r²SCAN+rVV10 predicts that the band of the Mo-Cl stretch of Cl bonded to Mo (2 modes per cell) at the reacting site after the step O-H* + MoCl5 → O-MoCl4* + HCl on hydroxyl-terminated α-Al2O3(0001) (15.3 μ-OH/nm²) (supercell cross-section 1.4 nm²) (remark: not checked against measurements; the product may have lower forms; less sure, as it couples to atoms that were held) has an infrared intensity (per cell, field normal to the surface) of 24 km/mol. DFT-PBEsol predicts that the band of the O-H stretch of hydrogen-bonded OH bonded to two Ga (the 4th highest in wavenumber of 4 such; 2 modes per cell) on hydroxylated (010) face of β-phase Ga2O3 with singly coordinated OH at 5.8 nm⁻² and bridging OH at 5.8 nm⁻² (supercell cross-section 1.4 nm²) (remark: not checked against measurements; rough, from few k-points) has an infrared intensity (per cell, summed over both in-plane directions) of 5300 km/mol. DFT-PBEsol gives the band of the rock of CH3 bonded to N (mixed with the antisymmetric deformation of CH3 bonded to N; the highest in wavenumber of 4 such; one mode per cell) at the reacting site after the step O-H* + O-Hf(C5H5)(NMe2)2* → (O)2Hf(C5H5)(NMe2)* + HNMe2 (earlier: HfCp(NMe2)3 binds at O-H and loses NMe2 as HNMe2) on amorphous SiO2 with 4.1 OH per nm² (1.5 nm² cell) (remark: not checked against measurements; one small patch, and a learned potential made the glass; the product may have lower forms; rough, from few k-points) an infrared intensity (per cell, summed over both in-plane directions) of 15 km/mol. rev-vdW-DF2 predicts that the band of the O-H stretch of OH bonded to Hf (one mode per cell) at the reacting site before the step O-H* + WF6 → O-WF5* + HF on OH-covered monoclinic HfO2(-111) (2.3 terminal OH nm⁻², 2.3 bridging OH nm⁻²) (supercell cross-section 1.3 nm²) (remark: not checked against measurements) has an infrared intensity (per cell, field normal to the surface) of 12 km/mol. DFT-PBEsol predicts that the band of the bend of SnH bonded to three Si (2 modes per cell) at the reacting site before the step Cl* + H* → HCl(g) (at neighbouring atoms of two dimers in one row (Si-Cl and Sn-H)) on otherwise clean Si(001)-2×1 (2.4 nm² cell) (remark: not checked against measurements; rough, from few k-points) has an infrared intensity (per cell, summed over both in-plane directions) of 480 km/mol. rev-vdW-DF2 predicts that the band of the rock of NH2 bonded to Si (mixed with the bend of NH bonded to two Si; 7 modes per cell) at the reacting site before the step N-MoF5* + NH3 → N-MoF4(NH2)* + HF (earlier: MoF6 binds at N-H and loses F as HF; one surface proton had also moved) on β-Si3N4(0001) surface terminated with 6.0 NH2 and 6.0 NH per nm² (supercell cross-section 1.5 nm²) (remark: not checked against measurements; less sure, as it couples to atoms that were held) has an infrared intensity (per cell, field normal to the surface) of 19 km/mol. DFT-PBEsol gives the band of the rock of CH3 bonded to Si (the highest in wavenumber of 3 such; 3 modes per cell) at the reacting site after the step O-H* + SiMe3(NMe2) → O-SiMe3* + HNMe2 on hydroxylated (0001) surface of wurtzite ZnO with 5.6 bridging OH groups per nm² (supercell cross-section 1.1 nm²) (remark: not checked against measurements; the slab has an unscreened polarization field; the product may have lower forms) an infrared intensity (per cell, field normal to the surface) of 5.0 km/mol. r²SCAN+rVV10 predicts that the band of the Si-H stretch of SiH bonded to two Ge and Si (one mode per cell) at the reacting site after the step SiH4(g) → SiH3* + H* (at the two atoms of one dimer (bare Si and bare Si)) on clean Si0.25Ge0.75(001)-2×1 (supercell cross-section 2.5 nm²) (remark: not checked against measurements; this method's intensities are noisy on Si and Ge, and weak ones by twofold or more; the product may have lower forms) has an infrared intensity (per cell, field normal to the surface) of 11 km/mol. r²SCAN+rVV10 gives the band of the scissor of AsH2 bonded to Ge (one mode per cell) at the reacting site after the step AsH3(g) → AsH2* + H* (at two bonded surface atoms (bare Ge and bare Ge)) on otherwise H-terminated Ge(110) (supercell cross-section 1.4 nm²) (remark: not checked against measurements; this method's intensities are noisy on Si and Ge, and weak ones by twofold or more; the product may have lower forms) an infrared intensity (per cell, field normal to the surface) of 0.1 km/mol. r²SCAN+rVV10 gives the band of the antisymmetric Hf-N stretch of N bonded to two C and Hf (mixed with the rock of CH3 bonded to N; one mode per cell) at the reacting site after the step N-H* + Hf(NMe2)4 → N-Hf(NMe2)3* + HNMe2 on NH2/H-terminated AlN(10-10) (one NH2 on each surface Al, one H on each surface N) (supercell cross-section 0.9 nm²) (remark: not checked against measurements; noisy force constants; the product may have lower forms; less sure, as it couples to atoms that were held) an infrared intensity (per cell, field normal to the surface) of 1.5 km/mol. r²SCAN+rVV10 predicts that the band of the rock of CH3 bonded to three Ru (mixed with the antisymmetric C-H stretch of CH3 bonded to three Ru; the higher in wavenumber of 2 such; one mode per cell) at the reacting site before the step Me* + H* → CH4 (earlier: CH4 dissociates at a bond to H) on bare ruthenium (0001) substrate (supercell cross-section 1.0 nm²) (remark: not checked against measurements) has an infrared intensity (per cell, field normal to the surface) of 0.0 km/mol.